DFT results

Within r2SCAN+rVV10, tetragonal AlInP₂(100) [zincblende (110)] covered by tetragonal Si₃Ge(112) [diamond structure (110)], lattice match 2 (remark: not checked against measurements) is found to have a VBM of Si₃Ge relative to AlInP₂ of 0.72 eV and a CBM of Si₃Ge relative to AlInP₂ of -0.63 eV.
Within r2SCAN with hybrid band edges, amorphous La1O1.29N0.14 on InGaAs2 (remark: a learned potential made the glass; this method failed its lab check) is found to have an electron tunneling barrier of 2.419 eV and a hole tunneling barrier of 0.979 eV.
Within r2SCAN+rVV10 with HSE06 band edges, monolayer SnO on TaC(100) (remark: this method failed a lab check: a barrier's change between two contacts, against spectra) is found to have an n-type Schottky barrier height of 1.284 eV and a p-type Schottky barrier height of 2.705 eV.
cubic ZnS(110) covered by cubic BeSe(110) was studied in HSE, where its VBM of BeSe relative to ZnS equals 0.47 eV.
Within r2SCAN+rVV10, Fm-3m Pd(100) on P4/nmm AgLaOS(102) (remark: this method failed a lab check: work of separation) is found to have a work of separation of 1.92 J m-2.
Within r²SCAN, Pt3In on SiGe(001) is found to have an interfacial energy per unit area (γ_int) of -0.74 J m-2.
Within r2SCAN with HSE06 band edges, largely disordered NiZr on amorphous HfO2 with 2 O/nm² between them (remark: a learned potential made the glass; doubtful) is found to have a p-type Schottky barrier height of 4.333 eV.
SrHfO3/YLuO3 on Sr0.5Pb0.5Zr0.75Ge0.25O3(001) was studied in a dielectric-dependent hybrid with spin–orbit coupling, where its VBM of SrHfO₃ relative to YLuO₃ equals -0.921 eV, its calculated energy gap of SrHfO₃ equals 6.391 eV and its calculated energy gap of YLuO₃ equals 6.369 eV.
Within r2SCAN+rVV10, a film of β-KBiS₂(10-14) on hexagonal WSe₂(0001) is found to have a work of separation of 0.34 J m-2, a shortest film–substrate distance of 3.47 Å and an interface dipole Δ of -0.21 eV.
a film of zircon-type HfSiO₄(100) on tetragonal TiAl(001) was studied in r2SCAN+rVV10 (remark: this method missed its lab check), where its total (electronic + ionic) out-of-plane dielectric constant of the film equals 11.4.
Within dielectric-dependent PBE0, Sc₀.₆Ta₀.₄O₁.₉/GaN (remark: a learned potential made the glass) is found to have a calculated E_g,ins of 5.772 eV.
Within HSE, cubic GaP(110) covered by tetragonal AlInP₂(100) [zincblende (110)] (remark: not checked against measurements) is found to have a VBM of AlInP₂ relative to GaP of 0.00 eV and a CBM of AlInP₂ relative to GaP of -0.03 eV.
Within r2SCAN+rVV10, the CuAu(101)/C40-type TaSi₂(11−21) interface is found to have a work of separation of 2.78 J m-2, an interfacial work of adhesion (bounded above by 2γ of the metal) of 2.78 J m-2, a contact angle θ of 12 degrees and a film–substrate separation of 1.86 Å.
the interface of β-AlGaO₃ with β-(AlₓGa₁₋ₓ)₂O₃ (x = 0.375) (substrate: β-Al₀.₇₅Ga₁.₂₅O₃(001)) was studied in a dielectric-dependent hybrid with spin–orbit coupling (remark: this method failed a lab check: barrier for holes), where its VBM of β-AlGaO₃ relative to β-Al₀.₇₅Ga₁.₂₅O₃ equals -0.063 eV.
single-layer ZrNCl/Sc(0001) was studied in r2SCAN+rVV10 with HSE06 band edges (remark: the sheet didn't stay whole; this method failed a lab check: a barrier's change between two contacts, against spectra), where its n-type Schottky barrier height equals -0.434 eV and its p-type Schottky barrier height equals 3.316 eV.
the interface of KNbₓSb₁₋ₓO₃ (x = 0.75) with BaSnₓGe₁₋ₓO₃ (x = 0.5) (substrate: GdScO₃(001)) was studied in a dielectric-dependent hybrid with spin–orbit coupling, where its VBM of KNb₀.₇₅Sb₀.₂₅O₃ relative to BaSn₀.₅Ge₀.₅O₃ equals 0.035 eV, its calculated energy gap of KNb₀.₇₅Sb₀.₂₅O₃ equals 3.253 eV and its calculated energy gap of BaSn₀.₅Ge₀.₅O₃ equals 2.353 eV.